1. LaCu2Sn2 in P4/nmm, tetragonal: r2SCAN meta-GGA width of the photon-energy range with indefinite permittivity 0.00 eV, chroma in the L*a*b* color space 2, CIELAB lightness 77, colour coordinate a* 0.00, CIE 1976 colour parameter b* 2, minimum ħω_p over polarizations 3.61 eV
2. MgCuSn in Pnma, orthorhombic: r2SCAN meta-GGA width of the photon-energy range with indefinite permittivity 0.00 eV, chroma in the L*a*b* color space 14, CIELAB lightness 69, colour coordinate a* -3, CIE 1976 colour parameter b* -14, minimum ħω_p over polarizations 5.04 eV
3. TiVC in I-42d: r2SCAN meta-GGA width of the photon-energy range with indefinite permittivity 0.00 eV, chroma in the L*a*b* color space 3, CIELAB lightness 77, colour coordinate a* 0.00, CIE 1976 colour parameter b* 3, minimum ħω_p over polarizations 2.51 eV
4. Ba2Ag7 in Cmcm, orthorhombic: r2SCAN meta-GGA width of the photon-energy range with indefinite permittivity 0.00 eV, chroma in the L*a*b* color space 8, CIELAB lightness 83, colour coordinate a* 0.00, CIE 1976 colour parameter b* 8, minimum ħω_p over polarizations 2.60 eV
5. Cu3Ge15O26 in P1, triclinic: r2SCAN meta-GGA width of the photon-energy range with indefinite permittivity 0.00 eV, chroma in the L*a*b* color space 5, CIELAB lightness 53, colour coordinate a* -2, CIE 1976 colour parameter b* 5, minimum ħω_p over polarizations 0.03 eV
6. CaCu4Au in F-43m, cubic: r2SCAN meta-GGA width of the photon-energy range with indefinite permittivity 0.00 eV, chroma in the L*a*b* color space 5, CIELAB lightness 80, colour coordinate a* 4, CIE 1976 colour parameter b* 2, minimum ħω_p over polarizations 5.28 eV
7. Tl3HfS2 in R3m, rhombohedral: r2SCAN+rVV10 width of the photon-energy range with indefinite permittivity 0.19 eV, chroma in the L*a*b* color space 17, CIELAB lightness 81, colour coordinate a* 2, CIE 1976 colour parameter b* 17, minimum ħω_p over polarizations 1.79 eV
8. TiMoRe2 in P4/mmm: r2SCAN meta-GGA width of the photon-energy range with indefinite permittivity 0.00 eV, chroma in the L*a*b* color space 3, CIELAB lightness 80, colour coordinate a* 3, CIE 1976 colour parameter b* 2, minimum ħω_p over polarizations 5.35 eV
9. Li19Cu2Zn3Si8 in P-6m2, hexagonal: r2SCAN meta-GGA width of the photon-energy range with indefinite permittivity 0.74 eV, chroma in the L*a*b* color space 4, CIELAB lightness 65, colour coordinate a* -2, CIE 1976 colour parameter b* -4, minimum ħω_p over polarizations 0.59 eV
10. Bi9Te in Pmma: r2SCAN+rVV10 width of the photon-energy range with indefinite permittivity 0.00 eV, chroma in the L*a*b* color space 1, CIELAB lightness 94, colour coordinate a* 0.00, CIE 1976 colour parameter b* -1, minimum ħω_p over polarizations 3.28 eV
11. Cu21OTe16 in P1, triclinic: r2SCAN meta-GGA width of the photon-energy range with indefinite permittivity 0.00 eV, chroma in the L*a*b* color space 11, CIELAB lightness 54, colour coordinate a* 4, CIE 1976 colour parameter b* -10, minimum ħω_p over polarizations 1.61 eV
12. ordered In0.75Ga0.25Bi in P-43m, cubic: r2SCAN meta-GGA width of the photon-energy range with indefinite permittivity 0.00 eV, chroma in the L*a*b* color space 4, CIELAB lightness 78, colour coordinate a* 1, CIE 1976 colour parameter b* 4, minimum ħω_p over polarizations 3.41 eV
13. Pt2ZnAlGeSi in Pnma: r2SCAN meta-GGA width of the photon-energy range with indefinite permittivity 0.00 eV, chroma in the L*a*b* color space 25, CIELAB lightness 80, colour coordinate a* 9, CIE 1976 colour parameter b* 23, minimum ħω_p over polarizations 5.28 eV
14. Sn4Sb2Te in R-3m, rhombohedral: r2SCAN meta-GGA width of the photon-energy range with indefinite permittivity 0.00 eV, chroma in the L*a*b* color space 1, CIELAB lightness 92, colour coordinate a* 0.00, CIE 1976 colour parameter b* -1, minimum ħω_p over polarizations 3.29 eV
15. TaS3 in P-1, triclinic: r2SCAN meta-GGA width of the photon-energy range with indefinite permittivity 0.00 eV, chroma in the L*a*b* color space 2, CIELAB lightness 64, colour coordinate a* -1, CIE 1976 colour parameter b* -1, flat-surface solar absorptance 69 %
16. MgZr3Ni8 in R3m: r2SCAN meta-GGA width of the photon-energy range with indefinite permittivity 0.00 eV, chroma in the L*a*b* color space 4, CIELAB lightness 82, colour coordinate a* 1, CIE 1976 colour parameter b* 4, minimum ħω_p over polarizations 1.97 eV